{"compound": "Ru2SeS3", "space_group": "P21", "method": "r²SCAN", "net magnetization [μB per atom]": 0.00}